Calculated properties

VN/ZnO(000-1) interface by r²SCAN with HSE06 band edges (remark: this method failed its lab check) -> n-type barrier height -0.43 eV, p-type barrier height 2.93 eV
film of SrTiN2(001) on ZrS3(001) by r²SCAN+rVV10 -> separation work 0.51 J/m2, shortest interatomic distance across the interface 3.20 angstrom, potential step due to the interface dipole -1.92 eV
InGaSb2(100) [zincblende (110)]/CdZnTe2(112) [zincblende (110)], coincidence cell 4 by HSE06 (remark: not checked against measurements) -> VBO (film relative to the substrate) 0.79 eV, CBO (film relative to the substrate) -0.63 eV
Pnma PrScO3(001) on Fm-3m PbS(110) by r²SCAN+rVV10 with HSE06 band edges (remark: 4f levels left out) -> VBO (film relative to the substrate) -2.12 eV